Within r2SCAN, O₇Pr₂Sn₂ (#227) (T/K = 600) is found to have a cubic forces at classical thermal displacements percent of harmonic of 20, a four phonon percent of heat carrying phonons scattering of 14 and a tunnelling percent of conductivity of 18.